Simulation summary

Calculations on SnRh₄Zr₃ [Pm] with r2SCAN yield a states at the Fermi level per eV per atom of its element (Zr 4d) of 0.65, a states at the Fermi level per eV per atom of its element (Rh 4d) of 0.29, a states at the Fermi level per eV per atom of its element (Sn 5s) of 0.033 and a states at the Fermi level per eV per atom of its element (Sn 5p) of 0.29.
Calculations on TcUC₂ [Pnma] with r2SCAN yield a states at the Fermi level per eV per atom of its element (U 6d) of 0.12, a states at the Fermi level per eV per atom of its element (U 5f) of 1.17, a states at the Fermi level per eV per atom of its element (Tc 4d) of 0.52 and a states at the Fermi level per eV per atom of its element (C 2p) of 0.070.
Calculations on Bi₄ZnMgSr₂ [I-4m2] with r²SCAN+rVV10 yield a states at the Fermi level per eV per atom of its element (Sr 4d) of 0.25, a states at the Fermi level per eV per atom of its element (Zn 3d) of 0.001, a states at the Fermi level per eV per atom of its element (Bi 6s) of 0.007 and a states at the Fermi level per eV per atom of its element (Bi 6p) of 0.21.
Calculations on Ga₅Cu₆Sc₃ [Immm] with r2SCAN yield a states at the Fermi level per eV per atom of its element (Sc 3d) of 0.95, a states at the Fermi level per eV per atom of its element (Cu 3d) of 0.11, a states at the Fermi level per eV per atom of its element (Ga 4s) of 0.050 and a states at the Fermi level per eV per atom of its element (Ga 4p) of 0.44.
Calculations on Cu₂PdNi [P4/mmm] with r2SCAN yield a states at the Fermi level per eV per atom of its element (Ni 3d) of 1.35, a states at the Fermi level per eV per atom of its element (Pd 4d) of 0.18 and a states at the Fermi level per eV per atom of its element (Cu 3d) of 0.22.
With r2SCAN, we obtain for RhCrTi₂ [P4/mmm] a states at the Fermi level per eV per atom of its element (Ti 3d) of 0.49, a states at the Fermi level per eV per atom of its element (Cr 3d) of 0.73 and a states at the Fermi level per eV per atom of its element (Rh 4d) of 0.19.
With r²SCAN+U+rVV10, we obtain for CrTl₄Br₇ [C2/m] a states at the Fermi level per eV per atom of its element (Tl 6s) of 0.13, a states at the Fermi level per eV per atom of its element (Tl 6p) of 0.008, a states at the Fermi level per eV per atom of its element (Cr 3d) of 0.29 and a states at the Fermi level per eV per atom of its element (Br 4p) of 0.15.
With r2SCAN, we obtain for LaNiRhGaSb [P4/nmm] a states at the Fermi level per eV per atom of its element (Sb 5s) of 0.036 and a states at the Fermi level per eV per atom of its element (Sb 5p) of 0.32.
With r2SCAN, we obtain for V₂Cr₂GaSe₈ [Imm2] a states at the Fermi level per eV per atom of its element (Ga 4s) of 0.010, a states at the Fermi level per eV per atom of its element (Ga 4p) of 0.014, a states at the Fermi level per eV per atom of its element (Cr 3d) of 0.073, a states at the Fermi level per eV per atom of its element (V 3d) of 0.47 and a states at the Fermi level per eV per atom of its element (Se 4p) of 0.043.
With r2SCAN, we obtain for TiZr₂MgN [P4/mmm] a states at the Fermi level per eV per atom of its element (Zr 4d) of 0.73, a states at the Fermi level per eV per atom of its element (Ti 3d) of 0.60 and a states at the Fermi level per eV per atom of its element (N 2p) of 0.050.
With r2SCAN, we obtain for RuY₄Sb [C2/c] a states at the Fermi level per eV per atom of its element (Y 4d) of 0.94, a states at the Fermi level per eV per atom of its element (Ru 4d) of 0.21, a states at the Fermi level per eV per atom of its element (Sb 5s) of 0.023 and a states at the Fermi level per eV per atom of its element (Sb 5p) of 0.19.
Calculations on FeYbNaO₃ [C2/m] with r²SCAN+U yield a states at the Fermi level per eV per atom of its element (Yb 5d) of 0.005, a states at the Fermi level per eV per atom of its element (Yb 4f) of 1.06, a states at the Fermi level per eV per atom of its element (Fe 3d) of 0.90 and a states at the Fermi level per eV per atom of its element (O 2p) of 0.042.
With r2SCAN, we obtain for ZnIn4Ga3 [C2/m] a states at the Fermi level per eV per atom of its element (Zn 3d) of 0.012, a states at the Fermi level per eV per atom of its element (In 5s) of 0.11, a states at the Fermi level per eV per atom of its element (In 5p) of 0.31, a states at the Fermi level per eV per atom of its element (Ga 4s) of 0.098 and a states at the Fermi level per eV per atom of its element (Ga 4p) of 0.29.
Calculations on Zn₃AgRh₂ [P4/mmm] with r2SCAN yield a states at the Fermi level per eV per atom of its element (Rh 4d) of 0.36, a states at the Fermi level per eV per atom of its element (Ag 4d) of 0.025 and a states at the Fermi level per eV per atom of its element (Zn 3d) of 0.010.
Calculations on CsNaMnS3 [Cmcm] with r²SCAN+rVV10 yield a states at the Fermi level per eV per atom of its element (Mn 3d) of 0.27 and a states at the Fermi level per eV per atom of its element (S 3p) of 0.36.
Calculations on GaPd₃Ca₄ [Pmm2] with r2SCAN yield a states at the Fermi level per eV per atom of its element (Ca 3d) of 0.21, a states at the Fermi level per eV per atom of its element (Pd 4d) of 0.089, a states at the Fermi level per eV per atom of its element (Ga 4s) of 0.031 and a states at the Fermi level per eV per atom of its element (Ga 4p) of 0.65.
With r2SCAN, we obtain for Sc3PdAl3Ge2 [P-62m] a states at the Fermi level per eV per atom of its element (Sc 3d) of 0.72, a states at the Fermi level per eV per atom of its element (Pd 4d) of 0.25, a states at the Fermi level per eV per atom of its element (Al 3p) of 0.25, a states at the Fermi level per eV per atom of its element (Ge 4s) of 0.029 and a states at the Fermi level per eV per atom of its element (Ge 4p) of 0.15.
With r2SCAN, we obtain for Al₁₃Pt₉Sr₄ [P-6m2] a states at the Fermi level per eV per atom of its element (Sr 4d) of 0.46, a states at the Fermi level per eV per atom of its element (Pt 5d) of 0.21 and a states at the Fermi level per eV per atom of its element (Al 3p) of 0.39.
With r2SCAN, we obtain for Hf6CrAl2 [P-62m] a states at the Fermi level per eV per atom of its element (Hf 5d) of 0.81, a states at the Fermi level per eV per atom of its element (Cr 3d) of 0.50 and a states at the Fermi level per eV per atom of its element (Al 3p) of 0.28.
With r2SCAN, we obtain for LaCe2RhPd2Pb3 [Amm2] a states at the Fermi level per eV per atom of its element (La 5d) of 0.39, a states at the Fermi level per eV per atom of its element (La 4f) of 0.056, a states at the Fermi level per eV per atom of its element (Ce 5d) of 0.40, a states at the Fermi level per eV per atom of its element (Ce 4f) of 0.98, a states at the Fermi level per eV per atom of its element (Rh 4d) of 0.20 and a states at the Fermi level per eV per atom of its element (Pd 4d) of 0.072.
Calculations on OsCaRa₂O₆ [Fm-3m] with r2SCAN yield a states at the Fermi level per eV per atom of its element (Ra 6d) of 0.10, a states at the Fermi level per eV per atom of its element (Ca 3d) of 0.080, a states at the Fermi level per eV per atom of its element (Os 5d) of 2.44 and a states at the Fermi level per eV per atom of its element (O 2p) of 0.41.
Calculations on Sr6ZnAl2 [Immm] with r2SCAN yield a states at the Fermi level per eV per atom of its element (Sr 4d) of 0.56, a states at the Fermi level per eV per atom of its element (Zn 3d) of 0.001 and a states at the Fermi level per eV per atom of its element (Al 3p) of 0.75.
With r2SCAN, we obtain for La2FeSi3 [Fmmm] a states at the Fermi level per eV per atom of its element (La 5d) of 0.26, a states at the Fermi level per eV per atom of its element (La 4f) of 0.047, a states at the Fermi level per eV per atom of its element (Fe 3d) of 0.59 and a states at the Fermi level per eV per atom of its element (Si 3p) of 0.15.
With r²SCAN+rVV10, we obtain for VPtTe₂ [P2₁/c] a states at the Fermi level per eV per atom of its element (Pt 5d) of 0.27, a states at the Fermi level per eV per atom of its element (V 3d) of 0.62, a states at the Fermi level per eV per atom of its element (Te 5s) of 0.005 and a states at the Fermi level per eV per atom of its element (Te 5p) of 0.22.